Within DFT-r2SCAN, orthorhombic Ga6ZnMg5(001) (space group #71) (19.0 Å thick film) is found to have a mean nearest-neighbour distance of 2.873 Å, a film thickness measured between the outermost atomic centers of 17.24 Å and a minimum atomic pair distance r_min of 2.781 Å.
Within DFT-r2SCAN, trigonal Sc2C(11-20) (space group #164) (8.2 Å thick film) is found to have a mean nearest-neighbour distance of 2.172 Å, a film thickness measured between the outermost atomic centers of 6.488 Å and a minimum atomic pair distance r_min of 2.121 Å.
orthorhombic Ta2CN(110) (space group #36) (8.2 Å thick film) was studied in DFT-r2SCAN, where its mean nearest-neighbour distance equals 2.140 Å, its film thickness measured between the outermost atomic centers equals 7.159 Å and its minimum atomic pair distance r_min equals 2.048 Å.
Within DFT-r2SCAN, the (11-20) surface of CaY3 (space group P-6m2) (7.2 Å film) is found to have a mean nearest-neighbour distance of 3.473 Å, a film thickness measured between the outermost atomic centers of 5.935 Å and a minimum atomic pair distance r_min of 3.361 Å.
Within DFT-HSE06, rhombohedral AgNa4I5(11-20) (space group #166) (8.9 Å thick film) is found to have a mean nearest-neighbour distance of 3.024 Å, a film thickness measured between the outermost atomic centers of 7.385 Å and a minimum atomic pair distance r_min of 2.822 Å.
monoclinic Cd2Sr3P4(010) (space group #12) (4.3 Å thick film) was studied in DFT-r2SCAN, where its mean nearest-neighbour distance equals 2.582 Å, its film thickness measured between the outermost atomic centers equals 2.326 Å and its minimum atomic pair distance r_min equals 2.142 Å.
A sheet of Pt3Se4Te2 (space group Cm) (1 layer) was studied in r2SCAN+D3(BJ), where its mean nearest-neighbour distance equals 2.547 Å, its thickness between the outermost atoms equals 2.882 Å, its cell length a equals 3.780 Å and its unit-cell edge length b equals 19.63 Å.
The (010) surface of IrCo2Cu2Al5 (space group C2/m) (8.0 Å film) was studied in DFT-r2SCAN, where its mean nearest-neighbour distance equals 2.420 Å, its film thickness measured between the outermost atomic centers equals 6.111 Å and its minimum atomic pair distance r_min equals 2.379 Å.
orthorhombic Ni4CoFe(110) (space group #25) (8.0 Å thick film) was studied in DFT-r2SCAN, where its mean nearest-neighbour distance equals 2.426 Å, its film thickness measured between the outermost atomic centers equals 6.144 Å and its minimum atomic pair distance r_min equals 2.397 Å.
The (010) surface of Ag2Al (space group P21/m) (8.9 Å film) was studied in DFT-r2SCAN, where its mean nearest-neighbour distance equals 2.674 Å, its film thickness measured between the outermost atomic centers equals 7.454 Å and its minimum atomic pair distance r_min equals 2.618 Å.
Within DFT-r2SCAN, the (010) surface of TiPd (space group P21/m) (11.3 Å film) is found to have a mean nearest-neighbour distance of 2.649 Å, a film thickness measured between the outermost atomic centers of 9.016 Å and a minimum atomic pair distance r_min of 2.603 Å.
Within DFT-r2SCAN, tetragonal CuAuPt4(110) (space group #123) (3.9 Å thick film) is found to have a mean nearest-neighbour distance of 2.660 Å, a film thickness measured between the outermost atomic centers of 2.298 Å and a minimum atomic pair distance r_min of 2.585 Å.
Within DFT-HSE06, trigonal Bi2BaO6(10-11) (space group #162) (14.8 Å thick film) is found to have a mean nearest-neighbour distance of 2.135 Å, a film thickness measured between the outermost atomic centers of 13.32 Å and a minimum atomic pair distance r_min of 1.953 Å.
Within DFT-PBEsol, trigonal MoTaN2(11-20) (space group #164) (8.6 Å thick film) is found to have a mean nearest-neighbour distance of 2.100 Å, a film thickness measured between the outermost atomic centers of 6.939 Å and a minimum atomic pair distance r_min of 2.027 Å.
hexagonal Ru3V(10-10) (space group #194) (9.3 Å thick film) was studied in DFT-r2SCAN, where its mean nearest-neighbour distance equals 2.559 Å, its film thickness measured between the outermost atomic centers equals 7.588 Å and its minimum atomic pair distance r_min equals 2.528 Å.
Within DFT-PBEsol, monoclinic RbO3(010) (space group #14) (11.3 Å thick film) is found to have a mean nearest-neighbour distance of 1.720 Å, a film thickness measured between the outermost atomic centers of 9.706 Å and a minimum atomic pair distance r_min of 1.317 Å.